Simulation summary

DFT (PBEsol) gives Mo_Nb^× (next to 6 Nb and 2 W) in ordered Ta0.25Nb0.75W0.75Mo0.25 [R3m] (32-atom simulation cell, with respect to the elemental phases) a defect formation energy of -0.2 eV. DFT (PBEsol) gives a neutral Pd vacancy (site 3 of 4) in Nb2PtPd9 [P4/mmm] (24-atom cell, from the pure elements) a defect formation energy of 2.2 eV. r2SCAN meta-GGA gives a neutral Ca vacancy (site 3 of 4) in Ca7Sn2GeN2 [Cmmm] (24-atom cell, from the pure elements) a defect formation energy of 3.4 eV. r2SCAN meta-GGA gives Va_Pt^× (next to 3 Ge and 10 Pt) in Pt5Ge [C2/m] (supercell of 36 atoms, under platinum-rich conditions) a defect formation energy of 0.5 eV. r²SCAN+D3(BJ) gives Va_Zn^× in ZnAg2La [R-3m] (32-atom simulation cell, with respect to the elemental phases) a defect formation energy of 1.1 eV. MACE-MPA-0 (machine-learned potential) predicts that Va_Ru^× (site 1 of 2) in PdRu4Ti5 [P4/mmm] (40-atom simulation cell, with respect to the elemental phases) has a defect formation energy of 2.7 eV. MS-PBEl predicts that Va_Al^× (site 3 of 4) in ordered In0.375Ga0.125Al0.5N [Pm] (32-atom simulation cell, with respect to the elemental phases) (remark: doubtful: it includes the strain energy of another functional's geometry) has a defect formation energy of 8.4 eV. r2SCAN meta-GGA predicts that Cu_Si^× in CuBaSi [P213] (24-atom simulation cell, with respect to the elemental phases) has a defect formation energy of 0.9 eV. DFT (PBEsol) gives a neutral Te vacancy (site 2 of 3) in HgZn5Te6 [P-4m2] (24-atom cell, from the pure elements) a defect formation energy of 2.7 eV. r2SCAN meta-GGA predicts that a neutral N vacancy (site 2 of 2) in Sc4InN3 [P63/mmc] (48-atom cell, from the pure elements) has a defect formation energy of 4.9 eV. r²SCAN+SOC gives a neutral Ti vacancy (next to 4 Ni, 6 Si and 2 Ti) in HfTi3Ni3Si5 [Pm] (24-atom cell, from the pure elements) (remark: doubtful: it includes the strain energy of another functional's geometry) a defect formation energy of 2.2 eV. r²SCAN+SOC predicts that Ba_i^× in Ga4Pd3Ba [P4/mmm] (32-atom simulation cell, with respect to the elemental phases) (remark: doubtful: it includes the strain energy of another functional's geometry) has a defect formation energy of 3.2 eV. r²SCAN+D3(BJ) predicts that Va_Nb^× in Mo5W2Nb [I4/mmm] (32-atom simulation cell, with respect to the elemental phases) has a defect formation energy of 4.5 eV. HSE06 hybrid DFT predicts that Va_K^× (site 1 of 2) in HfPbK2Se4 [P2/m] (32-atom simulation cell, with respect to the elemental phases) (remark: doubtful: it includes the strain energy of another functional's geometry) has a defect formation energy of 2.4 eV. r²SCAN+SOC predicts that Va_Ti^× in Nb2TiAs [P1] (32-atom simulation cell, with respect to the elemental phases) (remark: doubtful: it includes the strain energy of another functional's geometry) has a defect formation energy of 2.7 eV. DFT (PBEsol) predicts that Al_i^× in AlNiPdHf [P-3m1] (32-atom simulation cell, with respect to the elemental phases) (remark: doubtful: a label or description may not fit the structure that was computed) has a defect formation energy of 0.2 eV.